DFT results

Formula, Case, Method, Remark, Result
surface dissociation step AlCl2* + * → AlCl* + Cl* on Al/Sc-terminated Al3Sc(111), -, r2SCAN+rVV10//rev-vdW-DF2, the same calculation in rev-vdW-DF2 missed its lab check, activation barrier relative to the adsorbed reactant 0.22 eV
reaction Ru(tmm)(CO)3* → Ru(CO)3* + tmm* on Ru(0001) precovered with 10.1 H per nm², "1.59 nm² cell, tmm: trimethylenemethane", rev-vdW-DF2, this method missed its lab check on clean surfaces' barriers; an adsorbed state may be short-lived; the search may have missed a lower arrangement of the layer; DFT didn't follow the whole path, activation barrier relative to the adsorbed reactant 0.43 eV
SiH2OH* → SiHOH* + H* on the Si-terminated Mo5Si3(110) surface, -, optB88-vdW//rev-vdW-DF2, the same calculation in rev-vdW-DF2 missed its lab check, activation barrier relative to the adsorbed reactant 0.63 eV
elementary step SiCl3CH2CHCH2* → SiCl2CH2CHCH2* + Cl* on the Si-terminated (011) surface of MnP-type RhSi (axes b < a < c), -, RPBE//rev-vdW-DF2, "the reactant is unbound in this method, so this means little", activation barrier relative to the adsorbed reactant 1.11 eV
reaction PhEt* → cyclo[C(CHCH3)CHCHCHCHCH]* + H* on Mo(111), PhEt: ethylbenzene, rev-vdW-DF2, this method missed its lab check, activation barrier relative to the adsorbed reactant 0.26 eV; transition-state energy referenced to the vapour-phase reactant -1.78 eV
surface decomposition of SiHOH* to SiOH* + H* on the Si termination of tetragonal-phase WSi2(112), -, RPBE//rev-vdW-DF2, "the barrier may be too low, as DFT didn't follow the whole path", activation barrier relative to the adsorbed reactant 0.66 eV
reaction cyclo[CH2CH2CH2CH2CH2]* → cyclo[CH2CH2CH2CH2CH]* + H* on Si-terminated C49-TiSi2(021) (axes a < c < b), -, r2SCAN+rVV10//rev-vdW-DF2, the same calculation in rev-vdW-DF2 missed its lab check, activation barrier relative to the adsorbed reactant 1.31 eV; transition-state energy referenced to the vapour-phase reactant 0.93 eV
elementary step *SiHCl3 → *SiHCl2 + *Cl on tetragonal-phase MoSi2(110) with mixed Mo/Si termination, -, rev-vdW-DF2, this method missed its lab check, activation barrier relative to the adsorbed reactant 0.19 eV; transition-state energy referenced to the vapour-phase reactant -1.64 eV
reaction RhCp(CO)2* → Rh(CO)2* + (Cp)* on Rh(111) precovered with 1.9 (Cp) per nm², A = 1.57 nm², optB88-vdW//rev-vdW-DF2, the same calculation in rev-vdW-DF2 missed its lab check on clean surfaces' barriers; DFT didn't follow the whole path, activation barrier relative to the adsorbed reactant 1.05 eV; transition-state energy referenced to the vapour-phase reactant -2.18 eV
CH2C(O)O(a) → CHC(O)O(a) + H(a) on the Ir(111) facet, -, rev-vdW-DF2, this method missed its lab check, activation barrier relative to the adsorbed reactant 0.65 eV
SiHF2* dissociation to SiF2* + H* over the Ru/Si-terminated CsCl-type RuSi(110) slab, -, RPBE//rev-vdW-DF2, -, activation barrier relative to the adsorbed reactant 0.52 eV
reaction Pt(acac)* → Pt(CH3C(O)CHC(CH2)O)* + H* on Pt(111), acac: acetylacetonate, r2SCAN+rVV10//rev-vdW-DF2, the same calculation in rev-vdW-DF2 missed its lab check, activation barrier relative to the adsorbed reactant 0.58 eV
formation of cyclo[CH(Si)CHCHCHCH]* and I* from cyclo[CH(SiI)CHCHCHCH]* on the CoSi(100) facet with Co/Si termination, -, optB88-vdW//rev-vdW-DF2, the same calculation in rev-vdW-DF2 missed its lab check, activation barrier relative to the adsorbed reactant 0.70 eV
reaction Mo(cyclo[CCHCHCHCHCH])(C6H6)* → Mo(C6H6)* + cyclo[CCHCHCHCHCH]* on Mo/N-terminated β-Mo2N(001), -, r2SCAN+rVV10//rev-vdW-DF2, the same calculation in rev-vdW-DF2 missed its lab check; a much lower path may exist, activation barrier relative to the adsorbed reactant 1.98 eV
the reaction Mo(cyclo[CCHCHCHCH])(Cp)* → Mo(Cp)* + cyclo[CCHCHCHCH]* on Si-terminated Mo3Si(110), -, optB88-vdW//rev-vdW-DF2, the same calculation in rev-vdW-DF2 missed its lab check, activation barrier relative to the adsorbed reactant 0.92 eV
the reaction Cu(CH3C(O)CHC(CH2)O)(acac)* → Cu(acac)* + CH3C(O)CHC(CH2)O* on Cu(111), acac: acetylacetonate, optB88-vdW//rev-vdW-DF2, the same calculation in rev-vdW-DF2 missed its lab check, activation barrier relative to the adsorbed reactant 0.49 eV